DFT results

Q: What does r2SCAN meta-GGA give for V₃Zn₂N in P4₁32?
A: The heat of formation is -0.65 eV/atom.